DFT results

## 4H-SiC sample with 10^20.3 aluminum impurity atoms per cubic centimeter, grown at an anion share of 1 and a temperature of 2200 °C
VASP (PBEsol with hybrid band edges) results
log10 of the free hole concentration p in cm⁻³: 17.96
base-10 logarithm of the compensating charge per cubic centimeter: 18.11
dopant supersaturation: -0.0450 eV

## SnSe with 10^19.83 sodium dopant atoms per cubic centimetre, synthesized at 300 °C with the anion share set to 1
VASP (PBEsol with hybrid band edges) results
log10 of the free hole concentration p in cm⁻³: 19.83
base-10 logarithm of the compensating charge per cubic centimeter: 15.24
dopant supersaturation: 0.111 eV